1. amorphous In-Ga-Zn-O (In:Ga:Zn = 1:1:2), O atom (bonded to 2 In and 2 Zn at 1.88 to 2.41 Å), no defects, quench #5: LAK on r²SCAN geometries (remark: such values missed their lab check; a learned potential made the glass) ¹⁷O QCC (C_Q) -2.21 MHz
2. gaseous Ru(acac)(CO)⁺, singlet, cation of: (acetylacetonato)(carbonyl)ruthenium: PBE0-D3(BJ)//ωB97X-D3(BJ) ΔE$_{elec}$(triplet − singlet) 0.13 eV
3. amorphous InGaZnO4 of low density (5.53 g/cm³), O atom (bonded to 3 In and 1 Zn; 3.28 Å from the defect) at an O vacancy (charge +2; the missing O was bonded to 2 Ga and 3 Zn; nearest metals Zn at 2.1 Å, Ga at 2.2 Å, Zn at 2.4 Å, Zn at 2.4 Å and Ga at 2.8 Å): HSE06 on r²SCAN geometries (remark: such values missed their lab check; a learned potential made the glass; includes a lasting rearrangement of the glass) ¹⁷O QCC (C_Q) 1.62 MHz
4. fluorinated α-Al$_{2}$O$_{3}$(0001) with 15.3 F/nm², ligand transfer F* + Si(CH3)3(NMe2) → NMe2* + SiF(CH3)3, which hands NMe2 to a top Al atom (originally bonded to 3 O and 3 F), in-plane supercell area: 1.37 nm2: ωB97M-V//r²SCAN+rVV10 (remark: r2SCAN+rVV10 missed its lab check on barriers; a higher saddle may lie on the way; a surface atom is also pulled from its site; the product has a lower form) effective barrier including desorption, defined as the largest rise from any state to a later state 2.87 eV
5. P42/nmc tetragonal ZrO$_{2}$ containing 6.25% lanthanum and 6.25% tantalum on the metal sites, coherent with the (001) plane of the polar phase at -2% biaxial strain, in its own most stable orientation, one SQS supercell (Zr$_{28}$La$_{2}$Ta$_{2}$O$_{64}$): r²SCAN+rVV10 volume per cation site 33.92 Å^3, mean in-plane stress (tensile positive) -3.4 GPa
6. Ta(NH)I$_{4}$* → TaI$_{4}$* + NH* on TaN(10$\bar{1}$1) (ε phase, N-term.): rev-vdW-DF2 (remark: this method missed its lab check) activation barrier relative to the adsorbed reactant 1.15 eV
7. Si0.5Ge0.5(100)-(2×1), with one H on each dimer atom, then modified (added HCl: 0.8 per nm²), recoil ejection of GeH2 from the surface, kick along the outward normal to the group GeH2 as a whole, which has 1 Ge-Si and 1 Ge-Ge bonds to the surface and whose Ge lies 1.76 Å below the highest atom, 1.22 nm² cell at 0 K, one trajectory after a recoil of 5.417 eV: r²SCAN molecular dynamics surface-normal KE of GeH$_{2}$ at 13.99 fs 4.65 eV, surface-normal KE of GeH$_{2}$ at 31.59 fs 2.98 eV, surface-normal KE of GeH$_{2}$ at 51.39 fs 1.52 eV, surface-normal KE of GeH$_{2}$ at 82.85 fs 0.50 eV, surface-normal KE of GeH$_{2}$ at 142.75 fs 0.17 eV
8. wurtzite GaN, vacancy–lithium defect pair ($\mathrm{V_{N}}$–$\mathrm{Li_{Ga}}$), N↑ − N↓ equivalent to 0 μB at q = +1 and 1 μB at q = 0: DD-r²SCAN (remark: one charge is never the lowest (negative U); such values missed their lab check) vertical emission energy for radiative capture of an electron by the defect in charge state +1 1.05 eV, vertical optical transition energy for electron ionization at q = 0 3.06 eV, E$_{em}$^vert (h⁺ capture, initial q = 0) 0.63 eV, vertical hole photoionization energy of the defect in charge state +1 2.64 eV